{"compound": "Pt_Zr in a-Ni50Zr50", "system": "averaged over sites", "method": "r2SCAN", "remark": "not checked against measurements; a learned potential made the glass; only 2 sites gave a value", "E_f of the substitutional defect relative to bulk Pt and bulk Zr [eV]": -1.29}
{"compound": "TiN(100) with one N at 2.1 Å depth replaced by Ti", "system": "Ti displaced from the lattice site after relaxation", "method": "RPBE on rescaled rev-vdW-DF2 geometries", "remark": "the same calculation in rev-vdW-DF2 missed its lab check on pure metals; metastable, as a structure with a displaced host atom lies over 1 eV lower", "E_subst(Ti_N) relative to Ti(s) and NH3(g) − 3/2 H2 [eV]": 8.41}
{"compound": "Be_W in a-W2C", "system": "averaged over sites", "method": "RPBE on r2SCAN geometries", "remark": "not checked against measurements; a learned potential made the glass", "E_f of the substitutional defect relative to bulk Be and bulk W [eV]": 0.06}
{"compound": "substitutional Ga on the Ta site 0.6 Å below the N-terminated ε-TaN(10-11) surface", "system": "Ga displaced from the lattice site after relaxation", "method": "RPBE on rescaled rev-vdW-DF2 geometries", "remark": "the same calculation in rev-vdW-DF2 missed its lab check on pure metals", "ΔE_sub (Ga from GaH3(g) − 3/2 H2(g), Ta to Ta(s)) [eV]": -0.09, "segregation energy E_seg with respect to the same type of site at a depth of 3.7 Å (negative if this site is favoured) [eV]": -3.10}
{"compound": "Pt_Ti in a-Ti47N33O20", "system": "averaged over sites", "method": "RPBE on r2SCAN geometries", "remark": "not checked against measurements; a learned potential made the glass", "E_f of the substitutional defect relative to bulk Pt and bulk Ti [eV]": 3.30}
{"compound": "S in place of one Co atom 3.8 Å below the Co/Si-terminated CoSi2(110) surface", "method": "rev-vdW-DF2", "remark": "this method missed its lab check on pure metals", "energy of substituting sulfur from gaseous H2S less H2 for cobalt, with the removed atom going to ferromagnetic solid cobalt [eV]": 1.89}
{"compound": "Sb in place of one Ni atom 4.0 Å below the ferromagnetic Ni(111) surface", "method": "rev-vdW-DF2", "remark": "this method missed its lab check on pure metals", "reaction energy for substituting Sb for Ni, consuming SbH3(g) and releasing 3/2 H2(g) and ferromagnetic Ni(s) [eV]": -1.43}
{"compound": "one P atom filling a monovacancy 2.3 Å beneath the Ru(10-11) surface", "method": "RPBE on rescaled rev-vdW-DF2 geometries", "remark": "the same calculation in rev-vdW-DF2 missed its lab check on pure metals", "ΔE_sub (P from PH3(g) − 3/2 H2(g), Ru to Ru(s)) [eV]": 0.66, "segregation energy E_seg with respect to the same type of site at a depth of 4.4 Å (negative if this site is favoured) [eV]": 0.01}
{"compound": "Br substituted for one Si atom 5.4 Å below the Si-terminated C49-TiSi2(021) surface", "system": "a<c<b cell choice", "method": "BEEF-vdW on rescaled rev-vdW-DF2 geometries", "remark": "the same calculation in rev-vdW-DF2 missed its lab check on pure metals; the real surface would probably be partly covered by its own adatoms", "substitution energy ΔE_sub (Br source: HBr gas minus 0.5 H2, Si sink: solid Si) [eV]": 3.21}
{"compound": "Si_Ta in a-Ta40W35Si25", "system": "averaged over sites", "method": "r2SCAN", "remark": "not checked against measurements; a learned potential made the glass; only 2 sites gave a value", "E_f of the substitutional defect relative to bulk Si and bulk Ta [eV]": 0.95}
{"compound": "substitutional Sb at the Ti site 0.4 Å below the Si/Ti-terminated TiSi(210) surface", "system": "cell axes ordered b < c < a, Sb displaced from the lattice site after relaxation", "method": "BEEF-vdW on rescaled rev-vdW-DF2 geometries", "remark": "the same calculation in rev-vdW-DF2 missed its lab check on pure metals", "ΔE_sub (Sb from SbH3(g) − 3/2 H2(g), Ti to Ti(s)) [eV]": 0.64, "segregation energy E_seg with respect to the same type of site at a depth of 5.1 Å (negative if this site is favoured) [eV]": -3.03}
{"compound": "single Ru-for-Al substitution in the terminating Al plane of NiAl(100)", "method": "rev-vdW-DF2", "remark": "this method missed its lab check on pure metals; the clean slab may be magnetic", "substitution energy of Ru for Al relative to bulk Ru and bulk Al [eV]": 0.89}